rMS-RPBEl run on BIrNSr in P4/nmm, no. 129, (100) surface, film thickness 13.1 Å finished: vacuum work function = 3.32 eV
GGA-PBEsol run on Mg2Al3GaS4Se4 in P1 finished: G_H = 19.67 GPa, E_VRH = 50.27 GPa, highest Γ-point phonon frequency of the simulation cell = 436.7 1/cm, energy of mixing ΔE_mix (reference states: MgGa2S2Se2 and MgAl2S2Se2, both in space group P1) = 1.068 meV per atom, Hill-averaged Poisson ratio = 0.278, aggregate compressional wave velocity V_P = 4.426 km/s
MS1 run on Ag4Au5Ge in P4/mmm, no. 123 finished: density of states N(E) averaged over approximately E_F ± 0.2 eV = 0.310 states/eV per atom
r²SCAN run on Au5InMn in P4/mmm, no. 123 finished: cell volume per atom = 19.1 Å3/atom
HSE run on B8NbV7 in C2, no. 5 finished: heat of formation = -0.95 eV per atom
HISS run on Al4As3GaP2 in I-4m2, no. 119, (100) surface, film thickness 7.9 Å finished: calculated direct gap E_g,dir = 2.670 eV
HSE run on CoFeNi3 in I4mm, no. 107, (100) surface, film thickness 6.1 Å finished: calculated electronic band gap = 0.00 eV
MACE-MPA-0 (machine-learned potential) run on Ag3AsO3 in R3c, no. 161 finished: heat of formation = -0.63 eV per atom